Simulation summary

Task: estimate the r2SCAN+rVV10 with independent particles and HSE06's gap, where absorption reaches 1 per μm result for K₂Te₂Se (Immm) (remark: by direct transitions alone, 0.50 eV above the indirect gap).
Answer: E(α = 1 μm⁻¹) 1.55 eV